Simulation summary

| compound | space group | case | method | result |
|---|---|---|---|---|
| orthorhombic Mg₁₀SeSTe₈ | C222, No. 21 | - | PET-OMat-S+D3(BJ) (machine-learned potential) | ΔEf -0.90 eV per atom |
| tetragonal CaRuRhC₂ | I-4m2, No. 119 | point defect Pd_Ru, 1 of 5 replaced | TPSS | DOS within ~0.4 eV of EF 0.306 states/eV per atom |
| KCeSe4 | P4/nbm | (100) surface, 9.4 Å film | DFT-PBEsol | nearest-neighbor distance averaged over all atoms 2.676 Å; slab thickness between the outermost nuclei 7.822 Å; minimum distance between any two atoms 2.424 Å |
| tetragonal ordered TiIn₀.₅Ga₀.₅ | P4/mmm, No. 123 | point defect V_In⁰, 32-atom supercell | BEEF-vdW | DOS within ~0.4 eV of EF 0.857 states/eV per atom |